crystal	case	method	Mo-O Wiberg bond order (bond to the leaving group)	intrinsic atomic orbital charge on the central Mo [e]	intrinsic atomic orbital charge on the leaving O [e]	Mo-F Wiberg bond order (forming bond)
MoO2(OH)-OMoO2OH cluster model of MoO3 at the second transition state of molybdenum–oxygen bond scission by HF2⁻ in aqueous medium	2 further explicit waters, etchant at 1 mol/L, a path on which the metal first binds the new group; at this point: Mo-F forms and H transfer	ωB97M-V/SMD//B3LYP-D4	0.67	1.93	-0.82	0.12